{"formula": "Al5PtRu4", "sg": "P4/mmm, No. 123", "case": "on the lattice of Co4PtAl5", "xc": "HSE06", "density of states within about 0.2 eV of the Fermi level [states/eV per atom]": 0.322}
{"formula": "AuCaSi3", "sg": "I4mm, No. 107", "xc": "HSE06", "density of states within about 0.2 eV of the Fermi level [states/eV per atom]": 0.202}
{"formula": "SnBaN", "sg": "P42/mmc, No. 131", "xc": "r²SCAN+SOC", "density of states within about 0.2 eV of the Fermi level [states/eV per atom]": 0.511}
{"formula": "AlPt", "sg": "P3m1, No. 156", "xc": "rSCAN", "density of states within about 0.2 eV of the Fermi level [states/eV per atom]": 0.347}